orthorhombic IrNiPd₄ in Amm2, no. 38 by r2SCAN => near-Fermi-level density of states (DOS, window half-width ≈ 0.2 eV) 1.020 states/eV per atom, spin polarisation of the electronic states near the Fermi level -27.69 %, largest on-site spin moment 1.205 Bohr magnetons
hexagonal Co₂Cu₂GaSb in P-6m2, no. 187 by PBEsol => near-Fermi-level density of states (DOS, window half-width ≈ 0.2 eV) 0.747 states/eV per atom